DFT results

| Formula | Symmetry | System | Functional | Remark | Result |
|---|---|---|---|---|---|
| rhombohedral GaInS₂ | No. 160 | - | SevenNet-0+D3(BJ) (machine-learned potential) | - | GH 16.58 GPa; E_VRH 43.05 GPa; elastic constant C11 85.04 GPa; elastic constant C12 37.11 GPa; elastic constant C13 12.26 GPa; elastic constant C33 48.45 GPa |
| trigonal Zn₃S₂Se | No. 156 | ordered P3m1 structure with 17% unlike-atom pairs | r2SCAN+D3(BJ) | doubtful: it includes the strain energy of another functional's geometry | formation enthalpy -1.0 eV/atom |